Computed values

MACE-MPA-0 (machine-learned potential) gives WRuP₂Cl₂ [P6̄m2, no. 187] (remark: doubtful: it includes the strain energy of another functional's geometry) an energy of formation of -0.07 eV/atom.

GGA-PBEsol gives ZrSi3C4 [P3m1] an energy of formation of -0.08 eV/atom.